ordered Cs0.5Rb0.5F in Fm-3m / r²SCAN+rVV10 / lowest optic-mode frequency ω_opt,min 103 cm^-1 / width of the negative-permittivity region between 30 and 330 cm⁻¹ 136 cm^-1
MoTeO6 in R-3 / r²SCAN+rVV10 / lowest optic-mode frequency ω_opt,min 167 cm^-1 / max. Gamma-point phonon frequency (incl. LO/TO splitting) 931 cm^-1
HgKF3 in Pm-3m / r²SCAN / lowest optic-mode frequency ω_opt,min -72 cm^-1
BiLiSeBr2 in Cmcm / r²SCAN+D4 / lowest optic-mode frequency ω_opt,min -27 cm^-1 / max. Gamma-point phonon frequency (incl. LO/TO splitting) 434 cm^-1